First-principles data

Within HSE, Mn at the Ga position next to H at an interstitial site ($\mathrm{Mn_{Ga}}$–$\mathrm{H_{i}}$) in wurtzite gallium nitride (charge 0, spin 5/2, about C3v symmetry, nucleus: N with 1 H at 1.01 Å and 3 Ga at 1.95 Å, 2.92 Å from the atom with the most spin) is found to have a principal component of A(¹⁴N) with the smallest absolute value of 1.42 MHz, an intermediate-magnitude principal value of the ¹⁴N hyperfine tensor of 1.42 MHz, a ¹⁴N hyperfine A-tensor eigenvalue with the largest absolute value of 3.62 MHz and a core polarisation term of the ¹⁴N isotropic HFCC of -0.57 MHz.
the aqueous equilibrium [Ce(H$_{2}$O)$_{8}$]³⁺ + P$_{2}$O$_{7}$⁴⁻ ⇌ [Ce(P$_{2}$O$_{7}$)(H$_{2}$O)$_{6}$]⁻ + 2 H$_{2}$O (ligand, in any protonation state: pyrophosphate) was studied in r²SCAN-D4/SMD//B3LYP-D4 with 12 explicit outer waters (remark: the same calculation in ωB97M-V/SMD missed its lab check; the method's mean absolute error on like measurements is 2.9 log units; Ce's f orbital was held fixed, which can move it by several kJ/mol), where its log K for binding at 25 °C equals 15.2.
Within r²SCAN+rVV10, an α-In$_{2}$Se$_{3}$-type monolayer of In$_{2}$Se$_{2}$Te (Se-In-Se-In-Te from the bottom) (geometry optimized from a polar guess, CN 4 metal at the bottom and CN 6 metal at the top) (remark: not checked against measurements; rough, as the gap is nearly or fully closed; another form is lower than the polar one) is found to have a min. In-Se bond length (In CN 4) of 2.52 Å, a largest In-Se separation within the 4-atom coordination shell of In of 2.67 Å, an In-Te distance for In with 6 neighbors of 2.84 Å and an In-Se distance for In with 6 neighbors of 2.90 Å.
Cr at the Al position ($\mathrm{Cr_{Al}}$) in wurtzite aluminum nitride (P6$_{3}$mc) (spin-polarized, total moment 1 μB at charge state +2 and 2 μB at charge state +1) was studied in DD-r²SCAN, where its mass-weighted atomic displacement between the relaxed +2 and +1 charge states equals 0.82 amu^½ Å and its max. atomic displacement, +2/+1 equals 0.08 Å.